amorphous HfO2 with 6.7×10¹⁴ OH/cm², reaction O-H* + LaCp3 → O-La(C5H5)2* + CpH (LaCp3 = tris(cyclopentadienyl)lanthanum) at a full inhibitor layer of (dimethylamino)trimethylsilane (bound by SiMe3(NMe2) + H* → SiC3H9* + C2H7N; 2.5 per nm²), less one molecule per cell,, surface cell area 1.19 nm², p = 10 Pa; transition-state theory on r²SCAN+rVV10 (remark: not checked against measurements; one patch of a glass that a learned potential made; with estimated vibrations); Arrhenius activation energy of the reaction from the adsorbed state (250 °C) 1.09 eV; log10 of the prefactor of the reaction from the adsorbed state in s⁻¹ (250 °C) 13.1; log10 of the rate constant of the reaction from the adsorbed state in s⁻¹ (250 °C) 2.6; log10 of the reverse rate constant in s⁻¹ (250 °C) 8.8; log10 of the reaction probability per collision (250 °C) -4.7